Simulation summary

compound; space group; case; method; remark; theoretical bandgap [eV]
ordered In0.25Ga0.75Te0.75S0.25; P3m1, #156; -; MN15; -; 2.41
ordered YOCl0.5I0.5; P4mm, #99; lattice parameters set to La2O2ClI values; mBEEF; doubtful: it relaxed to a cell whose proportions differ from the given one's by over 8%; 4.05